Simulation summary

Within HSE06, LuScMn₂Ru₂Ge₄ (C222, #21) is found to have an electronic DOS in a window of about ±0.4 eV centered on the Fermi energy of 0.315 states/eV per atom, a spin polarisation of the electronic states near the Fermi level of -0.32 % and a largest single-site spin moment (m_max) of 3.788 μ_B.

HfNbSeSTe2 (P3m1) (2 + 2 superlattice) was studied in rVV10, where its electronic DOS in a window of about ±0.4 eV centered on the Fermi energy equals 0.500 states/eV per atom, its Hill-averaged shear modulus GH equals 21.82 GPa, its aggregate Young's modulus Y (VRH) equals 54.16 GPa, its elastic constant C11 equals 95.42 GPa, its elastic constant C12 equals 21.26 GPa and its elastic constant C13 equals 13.70 GPa.

Within LDA, AgCu₂I₂Br₂ (Cmm2, #35) (1/1 superlattice) (remark: doubtful: the average over energy may be far from the value at the Fermi level itself, and can even change the other way) is found to have an electronic DOS in a window of about ±0.4 eV centered on the Fermi energy of 0.790 states/eV per atom.

Within PBEsol, HfZrNi₄Si₄ (Cmme, #67) (2/2 superlattice) is found to have an electronic DOS in a window of about ±0.4 eV centered on the Fermi energy of 0.574 states/eV per atom.

YCu₂Ni₂In (Imm2, #44) (1/1 superlattice) was studied in SCAN, where its electronic DOS in a window of about ±0.4 eV centered on the Fermi energy equals 0.598 states/eV per atom.

Within LDA, MnFePtNi₃ (Pmmm, #47) (1/1 superlattice) is found to have an electronic DOS in a window of about ±0.4 eV centered on the Fermi energy of 1.446 states/eV per atom, a spin polarisation of the electronic states near the Fermi level of -11.06 % and a largest single-site spin moment (m_max) of 2.877 μ_B.

Nb₆CoRh (Pm3̄, #200) (1/1 superlattice) was studied in HSE06, where its electronic DOS in a window of about ±0.4 eV centered on the Fermi energy equals 0.586 states/eV per atom.

TaNi (Pmma) was studied in r2SCAN, where its electronic DOS in a window of about ±0.4 eV centered on the Fermi energy equals 0.919 states/eV per atom.

Within r2SCAN, ordered Hf₀.₅Ti₀.₅Ir (Pmma, #51) (4/4 superlattice) is found to have an electronic DOS in a window of about ±0.4 eV centered on the Fermi energy of 0.748 states/eV per atom.

WIr₂Ga (P4/mmm, #123) was studied in BLYP, where its electronic DOS in a window of about ±0.4 eV centered on the Fermi energy equals 0.398 states/eV per atom.

Within r2SCAN, MnFe2Ge (P4/mmm) is found to have an electronic DOS in a window of about ±0.4 eV centered on the Fermi energy of 0.534 states/eV per atom, a spin polarisation of the electronic states near the Fermi level of -23.32 % and a largest single-site spin moment (m_max) of 2.799 μ_B.

Y₂Ag₂SiGe (P3̄m1, #164) (2/2 superlattice) was studied in PBEsol (remark: doubtful: the k-mesh, or the interpolation on it, may be too coarse), where its electronic DOS in a window of about ±0.4 eV centered on the Fermi energy equals 0.374 states/eV per atom.

Fe₂Co₂PtNi (P6mm, #183) (1/1 superlattice) was studied in PBEsol, where its electronic DOS in a window of about ±0.4 eV centered on the Fermi energy equals 1.091 states/eV per atom, its spin polarisation of the electronic states near the Fermi level equals -25.88 %, its largest single-site spin moment (m_max) equals 2.305 μ_B and its orbital magnetic moment of the most magnetic element equals 0.041 μ_B.

Within HSEsol, Ba₂Ag₄Zn₂SiGe (Pmn2₁, #31) (2/2 superlattice) is found to have an electronic DOS in a window of about ±0.4 eV centered on the Fermi energy of 0.286 states/eV per atom.

Within r2SCAN, Ag₄PtAu (P3̄m1, #164) (4/4 superlattice) is found to have an electronic DOS in a window of about ±0.4 eV centered on the Fermi energy of 0.298 states/eV per atom.

Within WC, D022 tantalum trialuminide is found to have an electronic DOS in a window of about ±0.4 eV centered on the Fermi energy of 0.193 states/eV per atom.

MoCoIr₂ (P4/mmm, #123) was studied in optPBE-vdW, where its electronic DOS in a window of about ±0.4 eV centered on the Fermi energy equals 1.053 states/eV per atom.

Within revTPSS, TaNbV₂Cr₂ (Imm2, #44) (1/1 superlattice) is found to have an electronic DOS in a window of about ±0.4 eV centered on the Fermi energy of 0.606 states/eV per atom.

Within r²SCAN+rVV10, Au₃CuIn (P3m1, #156) is found to have an electronic DOS in a window of about ±0.4 eV centered on the Fermi energy of 0.329 states/eV per atom.

Within LDA, CoCu₃ (I4/mmm, #139) is found to have an electronic DOS in a window of about ±0.4 eV centered on the Fermi energy of 1.092 states/eV per atom, a spin polarisation of the electronic states near the Fermi level of -66.81 % and a largest single-site spin moment (m_max) of 1.294 μ_B.

Within rev-vdW-DF2, PtWSe₄ (R3̄m, #166) (1/1 superlattice) is found to have an electronic DOS in a window of about ±0.4 eV centered on the Fermi energy of 0.352 states/eV per atom.

Ti3Sn (Cmcm) was studied in BEEF-vdW, where its electronic DOS in a window of about ±0.4 eV centered on the Fermi energy equals 1.180 states/eV per atom.

B2 NdCd was studied in LDA+U (remark: doubtful: the run may have ended in a false, metastable or unconverged electronic or spin state), where its electronic DOS in a window of about ±0.4 eV centered on the Fermi energy equals 0.846 states/eV per atom, its spin polarisation of the electronic states near the Fermi level equals 20.32 % and its largest single-site spin moment (m_max) equals 3.870 μ_B.

Within r2SCAN, Au₂Zn₃Cu₃ (Pmmm, #47) (1/1 superlattice) is found to have an electronic DOS in a window of about ±0.4 eV centered on the Fermi energy of 0.278 states/eV per atom.

Within HSE06, MgPd3 (Pmmn) is found to have an electronic DOS in a window of about ±0.4 eV centered on the Fermi energy of 0.355 states/eV per atom.

Within PBEsol, A15 trimolybdenum silicide (Pm3̄n, #223) is found to have an electronic DOS in a window of about ±0.4 eV centered on the Fermi energy of 0.483 states/eV per atom.

Fe₂CoPt₂Ni (P4mm, #99) was studied in HSE06 (remark: doubtful: differences from other cells or methods may come from unequal k-meshes, smearings or other settings), where its electronic DOS in a window of about ±0.4 eV centered on the Fermi energy equals 0.454 states/eV per atom and its spin polarisation of the electronic states near the Fermi level equals -53.57 %.

Within WC, Ti2Au (I4/mmm) is found to have an electronic DOS in a window of about ±0.4 eV centered on the Fermi energy of 0.804 states/eV per atom.

CdI2-type vanadium(IV) telluride was studied in LDA, where its electronic DOS in a window of about ±0.4 eV centered on the Fermi energy equals 0.849 states/eV per atom, its spin polarisation of the electronic states near the Fermi level equals 8.79 % and its largest single-site spin moment (m_max) equals 0.439 μ_B.

Within HSE06, TaTiW2 (P4/mmm) (1 + 1 superlattice) is found to have an electronic DOS in a window of about ±0.4 eV centered on the Fermi energy of 0.963 states/eV per atom.

AlB2-type yttrium disilicide was studied in mBEEF, where its electronic DOS in a window of about ±0.4 eV centered on the Fermi energy equals 0.512 states/eV per atom.

FeMoCoPt (P4/nmm, #129) (1/1 superlattice) was studied in LAK, where its electronic DOS in a window of about ±0.4 eV centered on the Fermi energy equals 0.640 states/eV per atom, its spin polarisation of the electronic states near the Fermi level equals -23.53 % and its largest single-site spin moment (m_max) equals 3.239 μ_B.